Simulation summary

- gaseous Zr(NEtMe)2, name: bis(ethylmethylamido)zirconium: binary-encounter-Bethe (BEB) theory on G0W0 levels//ωB97X-D3(BJ) (remark: not checked against measurements; a ground state's spin is unsure; spin-contaminated) electron-impact total ionization cross section (TICS) at 50 eV 29.5 Å², electron-impact total ionization cross section (TICS) at 70 eV 30.4 Å², electron-impact total ionization cross section (TICS) at 100 eV 29.1 Å², electron-impact total ionization cross section (TICS) at 200 eV 22.6 Å², electron-impact total ionization cross section (TICS) at 500 eV 13.0 Å², electron-impact total ionization cross section (TICS) at 1000 eV 7.86 Å²